Ta(CH3OH)(CH3O)2(NH) adsorbed on N-terminated ε-TaN(10-11) | optB88-vdW//rev-vdW-DF2 (remark: the same calculation in rev-vdW-DF2 missed its lab check) | formation energy w.r.t. Ta(s) + CH$_4$(g) + H$_2$O(g) + NH$_3$(g) + H$_2$(g) -3.29 eV
freestanding (001)-oriented Hf$_{0.5}$Zr$_{0.5}$O$_2$ thin film 6 cation layers thick, cut from the ferroelectric orthorhombic Pca2_1 phase, c is the polar axis, cation planes alternate between Hf and Zr, top and bottom surfaces each have 2 O replaced by 2 × 2 F per cell (26 Å²), face names follow the as-cut polarization | PBEsol on r2SCAN+rVV10 geometries (remark: not checked against measurements; the film left that phase as it relaxed, and what it became depends on the search) | surface excess energy per unit area, averaged over the top and bottom surfaces and referenced to the crystal and free HF and H$_2$O at 0 K -1.389 J/m^2 | energy with respect to the bulk monoclinic (P21/c) phase and isolated HF and H$_2$O molecules at 0 K -326.4 meV per cation | vacuum level of the positively polarized surface relative to the negatively polarized surface 0.00 eV
conversion of Ir(acac)(CO)$_2$ to IrH(acac)Cl(CO)$_2$ by vapor-phase oxidative addition of HCl, acac: acetylacetonate | transition-state theory with Eckart tunneling on ωB97M-V//ωB97X-D3(BJ) (remark: this method missed its lab check on rates; may be far slower at low pressure) | log10 P$_{rxn}$ (per collision, T = 100 °C, high-pressure limit) -15.0 | log10 P$_{rxn}$ (per collision, T = 200 °C, high-pressure limit) -12.7 | log10 P$_{rxn}$ (per collision, T = 300 °C, high-pressure limit) -11.1 | log10 P$_{rxn}$ (per collision, T = 400 °C, high-pressure limit) -10.0
first intermediate in the aqueous cleavage of the Si-O bond of Si(OH)2F-OSi(OH)3 (a cluster model of SiO2) by water (helped by H3PO4), 3 further explicit waters, etchant at 1 mol/L, associative path; at this point: adduct | B3LYP-D4/C-PCM | Si-O bond distance (bond to the leaving group) 1.646 Å
polar Pca2₁ phase of HfO$_2$ with 3.12 cat.% Mg and compensating vacancies on 1.56% of O sites, all stresses relaxed to zero, one SQS model Hf$_{31}$MgO$_{63}$, homogeneous (not domain-wall) switching with polar and spacer layers swapped | LDA (remark: the same calculation in r2SCAN+rVV10 missed its lab check; another path to the same state is lower; real films switch at far lower fields) | intrinsic E$_c$ from the steepest slope of the path (forward) 22.8 MV/cm | homogeneous-switching coercive field from the path's steepest slope, backward 19.7 MV/cm
acetone adsorbed on hydroxylated α-Al2O3(0001), with 15.3 bridging OH per nm², intact molecule, surface coverage 0.73 nm^-2 | HSE06-D3//r2SCAN+rVV10 (remark: not checked against measurements) | E$_{slab}$+ads − E$_{slab}$ − E$_{ads}$,free -0.64 eV
surface reaction TiI$_2$_ads → TiI_ads + I_ads on TiN(100), N/Ti termination | rev-vdW-DF2 (remark: this method puts whole depositions too far uphill) | reaction energy with each species adsorbed separately 1.18 eV
ordered Ge$_{0.25}$Si$_{0.75}$ [P$\bar{4}$m2], substitutional Li impurity at the Ge site, ordered alloy | DD-RSH-CAM (remark: this method missed its lab check) | (1+/0) CTL above the VBM 0.12 eV | (1+/0) CTL below the CBM 0.77 eV | (0/1−) CTL above the VBM 0.47 eV | (0/1−) CTL below the CBM 0.42 eV
gas-phase reaction RhCp(chd) + NH3 → Rh(NH2)(chd) + CpH, chd: 1,3-cyclohexadiene | ωB97M-V | absolute value of the TS imaginary frequency 1067 cm^-1 | transition-state N-H bond length (bond being broken) 1.471 Å | transition-state Rh-C bond length (bond being broken) 3.135 Å | transition-state C-H bond length (bond being formed) 1.269 Å | transition-state Rh-N bond length (bond being formed) 2.062 Å
gas-phase conversion of ZnCl$_2$ to Zn(SiCl$_3$)Cl via silylation by SiHCl$_3$ with release of HCl | r2SCAN-D4//ωB97X-D3(BJ) (remark: not checked against measurements) | heat of reaction ΔH at 298 K 87.3 kJ mol⁻¹
β-MoSi2 [P6222], interstitial Al, with the pure elements as reservoirs | rev-vdW-DF2 with HSE06 band edges (remark: an unsure finite-size correction; a lower state may be missing; the guest may have taken a host atom's site; not checked against measurements) | defect formation energy at mid-gap 6.88 eV | equilibrium charge state for a mid-gap Fermi level 1 e
zb-Al$_{0.75}$Sc$_{0.25}$N:In with In on 16.7% of cation sites, zero stress, one Al$_{28}$Sc$_{12}$In$_8$N$_{48}$ special quasirandom structure (SQS) | HSE06 on r2SCAN+rVV10 geometries (remark: this method missed its lab check) | computed energy band gap (counting any defect levels) 3.85 eV
amorphous In-Ga-Zn oxide (In:Ga:Zn = 3:1:2), In atom (bonded to 4 O at 1.99 to 2.17 Å), defect-free, quenched sample 4 | r2SCAN with semicore states (remark: such values missed their lab check, which had only other elements; a learned potential made the glass) | C_Q(¹¹⁵In) -385 MHz
N/Mo(110) penetration TS, the most weakly bound atom of an adsorbed layer of 10.7 N atoms/nm² (6 per cell), with the others left on the surface, between its most stable site up to 2.15 Å deep and that 2.15 to 4.3 Å deep | rev-vdW-DF2 | ν$_⊥$(N) (lower of two modes perpendicular to the path, fixed host) 618 cm^-1 | wavenumber ν̃ of the higher of two localised N modes across the path in a static lattice 681 cm^-1
H-passivated Si(111) surface with one H per top-layer Si, ordered monolayer of the alkyne C10H18 (Si-H* + R-C≡CH → Si-CH=CHR*, R = octyl), coverage 3.13 molecules nm⁻², 2 per surface cell | BEEF-vdW on rev-vdW-DF2 geometries (remark: this kind of calculation missed its lab check; such changes were mostly too negative) | ΔΦ (vacuum level shift, no band bending) -0.91 eV
the gas-phase reaction RhCp(CO)(PMe3) → RhCp(PMe3) + CO | ωB97M(2)//PBE0-D3(BJ) (remark: not checked against measurements; a ground state's spin is unsure) | reaction enthalpy for bond cleavage at 298 K 269.9 kJ mol⁻¹
pristine RuAl (110) facet, surface Al atom (bonded to 6 Ru and 4 Al, and to Pt of the adsorbate; 0.2 Å below the adsorbate-free surface's top heavy atom; one of 2 alike) beside intact adsorbed Pt(MeCp)Me3, adsorbed at an areal density of 1.00/nm² | PBEsol ΔSCF on r2SCAN+rVV10 geometries (remark: its lab check passed, but had no case like this; partly dissociated, with a bond stretched by over 18%; at best metastable, as a reacted form is lower) | Al 2p3/2 BE shift from the substrate signal 0.18 eV
Al [Fm-3m], in compression along [100], other stresses relaxed | r2SCAN | ε$_{trans}$ along [010] at ε$_{axial}$ = −11.2% 5.0 % | ε$_{trans}$ along [010] at ε$_{axial}$ = −12% 5.6 % | ε$_{trans}$ along [010] at ε$_{axial}$ = −12.5% 5.9 % | ε$_{trans}$ along [010] at ε$_{axial}$ = −13% 6.4 % | ε$_{trans}$ along [010] at ε$_{axial}$ = −14% 7.2 %
gas-phase reaction CoCp(CO) + Si(NH2)(OSiH3)3 → CoH(NHSi(OSiH3)3)Cp(CO), second reactant: a molecular model of an amino group on oxide; surface modeled: silicon oxynitride | transition-state theory with Eckart tunneling on ωB97M-V//ωB97X-D3(BJ) (remark: not checked against measurements; needs a change of spin, so may be far slower) | log10 of the per-collision reaction probability for the singlet pathway at 100 °C in the high-pressure limit -19.4 | log10 of the per-collision reaction probability for the singlet pathway at 200 °C in the high-pressure limit -17.2 | log10 of the per-collision reaction probability for the singlet pathway at 300 °C in the high-pressure limit -15.7 | log10 of the per-collision reaction probability for the singlet pathway at 400 °C in the high-pressure limit -14.7
amorphous SiO$_2$ with 4.1 Si-CH$_3$ groups/nm², Cl atom (in Cl3Hf; bonded to Hf; one of 3 alike) of reacted HfCl4 (split into Cl3Hf (on O) and Cl (on Si)), adsorbed at an areal density of 0.69/nm² | r2SCAN ΔSCF on r2SCAN+rVV10 geometries (remark: its lab check passed, but had no case like this; one small patch, and a learned potential made the glass; other products may be lower) | Cl 2p3/2 core ionization energy (relative to the vacuum level of the surface with no adsorbate, calibrated using one experimental peak) 204.71 eV
gas-phase dissociation ZnEt(nPr)⁺ → ZnEt⁺ + nPr | ωB97M-V//ωB97X-D3(BJ) (remark: not checked against measurements) | fragmentation energy at 0 K 1.71 eV
amorphous InGaZnO4 (cooled at 3 K/ps), O atom (bonded to 1 In and 2 Ga; 2.94 Å from the defect) at an O vacancy (charge 0; the missing O was bonded to 1 In, 1 Ga and 2 Zn; nearest metals Ga at 1.7 Å, Zn at 1.7 Å, In at 2.6 Å, Zn at 2.8 Å and Ga at 3.7 Å) | r2SCAN (remark: such values missed their lab check; a learned potential made the glass) | ¹⁷O QCC (C_Q) 5.57 MHz | electric-field-gradient (EFG) asymmetry η 0.09
trinickel silicide (Ni$_3$Si) [Pm$\bar{3}$m], interstitial N atom | r2SCAN | relaxation volume V$_{rel}$ calculated with a supercell of 216 lattice sites 11.1 Å^3 | shortest defect–Ni distance 1.79 Å | Bader charge of the N defect atom -1.10 e
reaction RuCp(CO)2* → RuCp(CO)* + CO* on Ru(10-15) | RPBE//rev-vdW-DF2 | forward activation barrier from the adsorbed reactant 0.13 eV
the gas-phase dissociation HfH(NMe2) → Hf(NMe2) + H | B2GP-PLYP-D3(BJ)//ωB97X-D3(BJ) (remark: not checked against measurements; the spin-orbit correction may lower a closed shell slightly too much) | bond dissociation energy (BDE) at 0 K 2.84 eV
Mg adatom on porous free-standing graphene lacking one six-atom ring, the 6 dangling-bond edge atoms each capped by one F | HSE06+rVV10 on r2SCAN+rVV10 geometries (remark: not checked against measurements; a lower state that displaces an atom of the sheet isn't counted) | cross-layer diffusion barrier from the global-minimum site 1.16 eV
gaseous Si(tBu)Cl3⁺, doublet, cation of: (tert-butyl)trichlorosilane | ωB97X-D3(BJ) | stockholder (Hirshfeld) charge on Si 0.43 e | total Hirshfeld charge of the C(CH₃)₃ moiety 0.50 e | Hirshfeld partial charge on each chlorine atom 0.03 e | Hirshfeld N$_α$ − N$_β$ for the Si atom 0.19 | Hirshfeld spin population on the tert-butyl ligand 0.65 | Hirshfeld spin population ρ$_{spin}$ of each Cl 0.05
ferroelectric lithium metatantalate, interstitial F atom | HSE06 (remark: the guest may have taken a host atom's site; this charge state isn't settled) | shortest F–Li bond length, q = +4 2.01 Å
bare Cu(111), O atom (bonded to S, and to Cu of the surface) of intact adsorbed SO2, coverage 1.14 per nm² | r2SCAN+rVV10 | O–S bond length 1.53 Å | d(O–Cu_surf) 2.02 Å | height h above the top non-H atom of the adsorbate-free slab 2.0 Å
Au adatom on a free-standing 1T-SnS$_2$ monolayer with a nearest-neighbour S divacancy across the layer, one vacancy in the top and one in the bottom face | r2SCAN+rVV10 (remark: not checked against measurements; leaving the opening costs more) | E$_b$ for penetration through the sheet, from the landing site 0.88 eV
(100)-oriented orthorhombic HfO$_2$ on amorphous SiO$_2$, Hf atom (bonded to 8 O at 2.07 to 2.44 Å; 1.1 Å into the orthorhombic HfO2 from the interface) in a stack | PBEsol ΔSCF on HSE06 geometries (remark: atoms' shifts narrowly missed their lab check; one small model of the interface; the frozen core made Hf's shifts 21% too large in test molecules) | ΔBE(Hf 4f) vs. the o-HfO$_2$ interior mean 0.39 eV | initial-state part of the Hf 4f shift (relative to the mean line inside the orthorhombic HfO2) 0.31 eV | final-state (screening) part of the Hf 4f shift (relative to the mean line inside the orthorhombic HfO2) 0.08 eV
(Y, Ta) co-doped anatase TiO$_2$ (1 Y_Ti + 1 Ta_Ti in 16 f.u.), lowest-energy configuration in the search, zero-stress geometry, symmetry P1, a ≤ b along the parent anatase axes, single-domain crystal at constant strain, 0 K | LDA (remark: the same calculation in r2SCAN+rVV10 missed its lab check; the cell is polar, so this may be a frozen ferroelectric's response) | a-axis large-signal dielectric constant κ for a ±1 MV/cm field swing 68.6 | P(1 MV/cm) − P(0) along a in the stiffer sense 5.89 μC cm⁻² | dielectric energy density under 1 MV/cm applied in the less polarizable sense along a 2.60 J/cm³ | induced dipole moment per unit volume along a at 1 MV/cm (softer bias polarity) 6.07 μC cm⁻² | a-axis stored energy density U at 1 MV/cm for the softer polarity 2.62 J/cm³